## SnSi8C (11-20) (space group #160), d_slab = 3.8 Å
LDA results
conduction band minimum below the vacuum level: 4.55 eV

## intermetallic HfTi2Ga2 (space group #127)
r²SCAN results
N(E) within ~0.4 eV of EF: 0.918 states/eV per atom

## intermetallic CaPt4Ga6 (space group #187), substitutional silver on the platinum site (AgPt) (10-fold site), sublattice concentration 1/12
r²SCAN results
N(E) within ~0.4 eV of EF: 0.335 states/eV per atom

## NbPdSi (niobium palladium silicide) (space group #62)
HSE12s results
N(E) within ~0.4 eV of EF: 0.428 states/eV per atom